PBEsol at r2SCAN's lattice predicts that tellurium on a lattice site neighboring a carbon interstitial (Te_Si–C_i) in diamond cubic Si (charge state +2, C1 symmetry) has a minimum C-Si bond distance at the defect in the 64-site cell with one k-point of 1.804 Å.
HSE06 at r2SCAN's lattice gives C on N's site next to a vacancy of N in beta-Si3N4 in P63/m (charge 0, Cs symmetry) a shortest C–Si bond length at the defect of 1.681 Å.